DyCu2Si2 in I4/mmm was studied in DFT (PBEsol), where its phonon-limited resistivity at 300 K along the best direction equals 8.67 μΩ cm, its ratio of the highest to the lowest resistivity by direction equals 1.10, its phonon-limited resistivity at 77 K by Ziman's formula equals 1.28 μΩ cm, its rise of the phonon-limited resistivity with temperature at 300 K equals 0.383 % per K, its Drude lifetime of the electrons at 300 K equals 19.6 fs and its plasma energy in PBEsol equals 5.21 eV.

Within r2SCAN meta-GGA, TiTaRe2 in P4/mmm is found to have a volume of 15.6 Å³/atom.

The (114) surface of ZnZr2WO8 in I-42m was studied in DFT (PBEsol), where its surface energy equals 0.85 J/m2.

Within r2SCAN+U+rVV10, CoMoTeO6 in P2_12_12 is found to have a share of the heat-carrying phonons' scattering that is by four-phonon collisions at 300 K by the Boltzmann equation in r2SCAN+U of 10.0 % and a free path beyond which half of the heat is carried at 300 K by the Boltzmann equation in r2SCAN+U of 12.8 nm.

Within r2SCAN+U, Ca3Fe7Si6O24 in C2 (remark: without LO-TO splitting) is found to have a highest zone-center phonon of 1003 cm-1.

zinc-blende BeS in F-43m was studied in HSE06 hybrid DFT, where its calculated least direct gap equals 6.80 eV.

Within r2SCAN meta-GGA, Y3AlTe6 in I4_1/amd is found to have a density of 5.00 g/cm³ and a cohesive energy of 4.31 eV/atom.

Li3Rh2Ge in P-3m1 was studied in r2SCAN meta-GGA, where its magnetic moment equals 0.00 μB/atom.

Within r2SCAN meta-GGA, a (110)-oriented MoTc4Si3 surface in C2/m is found to have a work function of 4.81 eV.

Within r2SCAN meta-GGA, Ra4SnBi in I4mm is found to have a bulk modulus of 20 GPa.

PdO2 in Pnnm was studied in a model fitted to full electron-phonon transport (PBEsol, on bands fitted to HSE06's, with spin-orbit coupling), where its best power factor with holes, as a mean over directions, by a model fitted to full matrix elements equals 65 μW/(cm K²).

Within r2SCAN meta-GGA, SnMo2O8 in P2_13 is found to have a volume of 16.9 Å³/atom.

Ni3Pt in P6_3/mmc was studied in r2SCAN meta-GGA, where its volume equals 11.9 Å³/atom.

Lu4HfMo3O14 in R-3 was studied in r2SCAN+U, where its bulk modulus equals 198 GPa.

Within r2SCAN+rVV10, KCa3GaAl2Ge3O14 in P1 is found to have a volume of 13.4 Å³/atom.

Sn2Se3 in P-3m1 was studied in r2SCAN meta-GGA, where its least plasma energy over polarisations equals 3.11 eV, its ratio of the second-greatest to the greatest of the three principal plasma energies equals 1, its share of sunlight that a flat surface absorbs equals 57 %, its transmittance of daylight through a film 10 nm thick equals 38 %, its plasmonic quality −ε1/ε2 at 633 nm equals 0.00 and its reflectance at 633 nm equals 36 %.

SrSn2Bi2 in R-3m was studied in r2SCAN meta-GGA, where its volume equals 34.5 Å³/atom.

Within r2SCAN+U, Zn3Ni13O16 in P4/mmm is found to have a magnetic moment of 0.00 μB/atom.

HgAl2SiAs4 in P-42m was studied in r2SCAN+rVV10, where its magnetic moment equals 0.00 μB/atom.

Within r2SCAN meta-GGA, Li3Pd2Be13 in P-6m2 is found to have a shear modulus of 81 GPa and a Young's modulus of 194 GPa.

Within Meep, on r2SCAN+rVV10, Hg2Ta3Se6 in R3m is found to have a contrast of the mask's dense lines of 95.2 % and a mask's difference in best focus between two pitches of 6.1 nm.

Within r2SCAN meta-GGA, Mg4CuAg3Sb4 in P-43m is found to have a shear modulus of 27 GPa and a Young's modulus of 72 GPa.

Within r2SCAN+rVV10, Reuss's bound at 300 K, Rb2Ba2Mg7Ga4F24 in P-3m1 is found to have a Reuss bulk modulus at 300 K by r2SCAN of 29.8 GPa.

Within HSE06 hybrid DFT, RuOs2Al2Ge3 in P-4n2 is found to have a calculated band gap of 1.08 eV.